[LDA] CuHf₂LiSe₅ [Cmcm], sheet, N = 2 layers: ionization potential = 4.82 eV
[PBEsol] beta-Ge3N4 [P63/m], Bi substituting for Ge, 1 in 12 (remark: doubtful): calculated widest DOS gap near the Fermi level E_F = 0.659 eV
[HSE06] CrGeTe₃, neutral Te-on-Cr antisite (TeCr) in a sheet, 30-atom host supercell: calculated widest DOS gap near the Fermi level E_F = 0.909 eV, M_tot per cell = 14 Bohr magnetons, largest local spin magnetic moment μ_spin = 3.388 Bohr magnetons
[PBEsol] GeSc [Cmcm], (110) surface plane, film thickness 11.1 Å: mean nearest-neighbor separation = 2.649 Å, film thickness (nucleus to nucleus) = 9.479 Å, shortest interatomic contact = 2.589 Å